DFT results

YBiTe$_{3}$ [R3m, no. 160] by vdW-DF-cx (remark: without spin-orbit coupling) => theoretical band gap 0.9 eV
Co24Pt5 [I-43m] by r2SCAN => modulus of rigidity 68 GPa, Young's modulus (Y) 185 GPa